{"formula": "Sn3SiGe4", "sg": "P-43m", "case": "-2.4% biaxial strain in the (001) plane", "xc": "MACE-MPA-0 (machine-learned potential)", "V/N [A^3/atom]": 26.3}
{"formula": "Al2GaInO6", "sg": "R3", "case": "-0.8% biaxial strain in the (0001) plane", "xc": "MACE-MPA-0+D3(BJ) (machine-learned potential)", "V/N [A^3/atom]": 9.7}
{"formula": "In2Sc5N7", "sg": "C2/m", "case": "C2/m order with 38% unlike pairs", "xc": "r2SCAN", "V/N [A^3/atom]": 11.7}
{"formula": "Sc3B5N8", "sg": "P3m1", "xc": "PBE+D3(BJ)", "V/N [A^3/atom]": 10.0}
{"formula": "ZrSnSi2O8", "sg": "I-4m2", "xc": "rigid-ion Morse (force field)", "V/N [A^3/atom]": 10.8}
{"formula": "Nb2CSi", "sg": "R-3m", "xc": "PBEsol", "V/N [A^3/atom]": 13.9}
{"formula": "W2Ta3C5", "sg": "I4/mmm", "case": "at 6 GPa", "xc": "PET-OMAD-S (machine-learned potential)", "V/N [A^3/atom]": 10.5}
{"formula": "TaNb2W3C5", "sg": "Cm", "case": "+1% biaxial strain in the (010) plane", "xc": "MACE-MPA-0 (machine-learned potential)", "V/N [A^3/atom]": 12.0}